The (10-11) face of CaMg3(CO3)4 in R32 (O termination above O and Mg, from the bulk band edges) was studied in r²SCAN, where its VBM depth below vacuum equals 7.15 eV.
Within r²SCAN, the (1 0 1) face of Ag2InBS4 in I-4 (S termination above B, S and In, from the bulk band edges) is found to have a VBM depth below vacuum of 5.99 eV.
Within HSE, the (2 0 -1) face of TeSe2 in C2 (half a plane of Te termination above Se, from the bulk band edges) is found to have a VBM depth below vacuum of 5.11 eV.
Within HSE, the (1 0 0) face of BiMg2VO6 in Pnma (O termination above O and V, from the bulk band edges) is found to have a VBM depth below vacuum of 9.05 eV.
Within HSE, the (0 1 0) face of Sr3Al2N4 in Pnna (half a plane of SrAl termination above N, from the bulk band edges) is found to have a VBM depth below vacuum of 2.07 eV.
Within r²SCAN, the (201) surface of Mg2PdO4 in Cmmm (ending in O over Mg2PdO2, from the bulk band edges) is found to have a VBM depth below vacuum of 6.04 eV.
The (1 0 0) face of TaVO4 in I41md (O termination above TaVO2, from the bulk band edges) was studied in HSE, where its VBM depth below vacuum equals 7.18 eV.
The (0 0 1) face of Cu2CdSiSe3S in Cm (half a plane of Cu termination above 2 Se, from the bulk band edges) was studied in r²SCAN, where its VBM depth below vacuum equals 4.78 eV.
The (0 0 1) face of HfS2 in P21/m (S termination above Hf, from the bulk band edges) was studied in HSE, where its VBM depth below vacuum equals 7.25 eV.
The (001) surface of CaFe2(P2O7)2 in P-1 (ending in half a plane of CaFe over O, from the bulk band edges) was studied in r²SCAN+U, where its VBM depth below vacuum equals 6.94 eV.
Within r²SCAN+U, the (101) surface of Ti2VO6 in P42/mnm (ending in O over V, from the bulk band edges) is found to have a VBM depth below vacuum of 6.38 eV.
Within HSE, the (10-10) surface of Mg2ZnAs2 in P3m1 (ending in half a plane of Mg over MgAs, from the bulk band edges) is found to have a VBM depth below vacuum of 3.64 eV.